First-principles data

compound, case, theory, remark, result
gas-phase dissociative ionization e⁻ + TeMe(OSiMe3) → TeMe⁺ + OSiMe3 + 2 e⁻, -, CCSD(T)//ωB97X-D3(BJ), not checked against measurements, reaction threshold energy from thermochemistry at 0 K 11.20 eV
amorphous In-Ga oxide (In:Ga = 1:1), "36 In atoms, defect-free, quenched sample 6", r2SCAN with semicore states, "such values missed their lab check, which had only other elements; a learned potential made the glass", mean absolute ¹¹⁵In quadrupolar coupling constant C_Q over all sites 236 MHz; mean absolute ¹¹⁵In C_Q of the 19 InO5 sites 245 MHz; mean absolute ¹¹⁵In C_Q of the 15 InO6 sites 218 MHz
PtF6* + Zn* → PtF5* + ZnF* step on the (111) surface of Pt, -, RPBE//rev-vdW-DF2, this method puts whole depositions too far uphill, ΔE_r (each adsorbed species calculated separately) -1.40 eV
amorphous GeS2, "reaction S-S + H2 → S-H + H-S of one molecule with one S-S bond, at one 2.05 Å bond picked for a low transition state and as typical, with the attacked S bonded to 1 S and 1 Ge, and the leaving S to 1 S and 1 Ge at an angle of 100° to the bond, at the transition state", r2SCAN+rVV10, a learned potential made the glass; other bonds change too, "imaginary normal-mode frequency with the remainder of the glass matrix immobilized 390 1/cm; attacked sulfur to leaving sulfur distance 3.40 Å; S(attacked)–H(attacking, from the molecule) distance 2.01 Å; d(H_attacking–H_transferred) 0.86 Å; r(leaving S···transferred H) 1.83 Å"